{"formula": "WTiO4", "sg": "I41md", "case": "(110) surface, 11.9 Å film", "xc": "r2SCAN", "E_vac − EF [eV]": 4.74}
{"formula": "CaLaPdAu (110) surface", "sg": "F4̄3m", "case": "12.7 Å thin film", "xc": "rMS-RPBEl", "E_vac − EF [eV]": 2.50}
{"formula": "ordered Ta₀.₅Nb₀.₅W₂ (112̄0) surface", "sg": "P3̄m1", "case": "6.8 Å thin film", "xc": "HSE06", "E_vac − EF [eV]": 4.82}
{"formula": "CaLa₂P", "case": "(112̄0) thin film, about 8 Å thick, orientation given in the ordered crystal's axes, with barium in place of the outermost calcium", "xc": "PBEsol", "E_vac − EF [eV]": 2.63}
{"formula": "CoNi2Al2", "sg": "I4/mmm", "case": "(001) surface, 21.5 Å film", "xc": "LDA", "E_vac − EF [eV]": 5.12}
{"formula": "BaIn₄Ge₂ (001) surface", "sg": "P4₂/mnm", "case": "8.9 Å thin film", "xc": "HSE06", "E_vac − EF [eV]": 3.74}
{"formula": "MgYRh (001) surface", "sg": "Pnma", "case": "12.7 Å thin film", "xc": "r2SCAN+SOC", "E_vac − EF [eV]": 3.12}
{"formula": "HfZr₂S₃Se₃", "case": "V_S× center (next to 1 Hf and 2 Zr) in a sheet, 27-atom supercell", "xc": "PBEsol", "remark": "doubtful", "E_vac − EF [eV]": 5.02}
{"formula": "Sc₂Co₂Si (100) surface", "sg": "C2/c", "case": "12.7 Å thin film", "xc": "HSE06", "E_vac − EF [eV]": 3.66}
{"formula": "Y₃AgAl₃Ge₂ (101̄0) surface", "sg": "P6̄2m", "case": "6.0 Å thin film", "xc": "PBEsol", "E_vac − EF [eV]": 3.05}